Compound; Space group; Case; Functional; Remark; Result
triclinic In2Rb4S5; P-1; mercury atom occupying an indium lattice site (Hg_In) (site 2 of 2), 1-in-8 replacement; r2SCAN; -; "calculated width of the largest electronic gap close to EF 2.432 eV; calculated energy gap between occupied and unoccupied states 0.091 eV"
orthorhombic Zn2HgS3; Pmm2; neutral zinc vacancy (V_Zn) (site 1 of 3), periodic cell with 48 atoms; HSE06; -; "calculated width of the largest electronic gap close to EF 1.828 eV; calculated energy gap between occupied and unoccupied states 0.000 eV"
La2GeI2; R-3m; -; r2SCAN+rVV10; -; "calculated width of the largest electronic gap close to EF 0.565 eV; calculated energy gap between occupied and unoccupied states 0.565 eV"
Ba2CdPoO6; Fm-3m; P substituting for Po, 1 in 4; LDA; doubtful: the moment doesn't fit the electron count, so bands are partly filled on this k-mesh; "calculated width of the largest electronic gap close to EF 1.300 eV; calculated energy gap between occupied and unoccupied states 0.000 eV"
Cs3NaMo2O8; P-3m1; neutral O vacancy (2-fold site), 28-atom cell; DD-RSH-CAM; doubtful; calculated width of the largest electronic gap close to EF 4.653 eV
orthorhombic ZrCuScSe4; Imma; hafnium atom occupying a scandium lattice site (Hf_Sc), 1-in-4 replacement; HSE06; -; "calculated width of the largest electronic gap close to EF 0.294 eV; calculated energy gap between occupied and unoccupied states 0.000 eV"
rhombohedral AgNa2SbBr6; R3; neutral bromine vacancy (V_Br) (site 2 of 2), periodic cell with 30 atoms; AM05; doubtful; calculated width of the largest electronic gap close to EF 0.861 eV
MgCd2Hg2Te5; Cm; neutral Hg vacancy (site 1 of 2), 30-atom cell; HSE06; doubtful: the run may have ended in a false, metastable or unconverged electronic or spin state; "calculated width of the largest electronic gap close to EF 1.275 eV; calculated energy gap between occupied and unoccupied states 0.000 eV"
trigonal Sn3ZrS5Se3; P3m1; tellurium atom occupying a sulfur lattice site (Te_S) (site 3 of 5), 1-in-15 replacement; optB86b-vdW; -; "calculated width of the largest electronic gap close to EF 0.543 eV; calculated energy gap between occupied and unoccupied states 0.543 eV"
monoclinic SnCoAc2O6; C2/m; neutral oxygen vacancy (V_O) (5-fold site), periodic cell with 30 atoms; CAM-B3LYP; not the ground state; "calculated width of the largest electronic gap close to EF 5.545 eV; calculated energy gap between occupied and unoccupied states 5.545 eV; net spin magnetic moment per cell 9 μB; maximum site-projected spin moment 2.662 μB"
orthorhombic Cs4Ag2PBi; Amm2; -; HSE06; -; "calculated width of the largest electronic gap close to EF 1.534 eV; calculated energy gap between occupied and unoccupied states 1.534 eV"
trigonal ZrHf3S6Se2; P3m1; neutral hafnium vacancy (V_Hf) (site 2 of 3), periodic cell with 48 atoms; HISS; -; "calculated width of the largest electronic gap close to EF 1.572 eV; calculated energy gap between occupied and unoccupied states 1.572 eV"